First-principles data

compound & symmetry & case & functional & remark & birefringence Δn (n_e − n_o) & experiment \\
\hline
cubic Rb₂SnBr₆ & - & at p = 4 GPa & PBEsol & - & 0.000 & - \\
GeO₂ & R32 & - & PBE & doubtful & 0.044 & GeO2 (hexagonal, P3121): size of the birefringence 0.04 \\
BaSb₂O₆ & P3̄1m & - & PBE & doubtful & -0.159 & - \\
rutile ZnF₂ & P4₂/mnm & - & PBE & doubtful & 0.035 & - \\
zinc-blende CdS & - & at p = 1 GPa & PBE & - & 0.000 & CdS (P63mc) at ambient pressure: size of the birefringence 0.014 (single crystal, at 550 nm) \\
α-LiIO₃ & - & +3% strain applied along the [0001] axis & PBEsol & doubtful & -0.124 & unstrained LiIO3 (α, P63): size of the birefringence 0.15 (single crystal, approximate, no - ne) \\
SnS₂ & Fd3̄m & - & AM05 & - & 0.000 & SnS2 (CdI2 type, P-3m1): size of the birefringence 0.69 (single crystal, at 690 nm) \\
SrTiO₃ & R3m & - & PBE & doubtful & -0.062 & SrTiO3 (phase not stated): size of the birefringence 0.001 (single crystal, 99% 18O-substituted, ferroelectric, approximate low-temperature maximum, zero field, rotating analyzer) \\
Th₂N₂Se & I4/mmm & fixed Th₂N₂Te cell & PBEsol & doubtful: two programs disagree under PBEsol & -0.250 & - \\
BeZnS₂ & P3m1 & - & PBEsol & doubtful & 0.064 & - \\
AlN & P6₃/mmc & atoms initially in the NiAs-type arrangement & PBEsol & doubtful & 0.044 & - \\
Th2N2S & I4/mmm & - & r²SCAN & doubtful: two programs disagree under PBEsol & -0.184 & - \\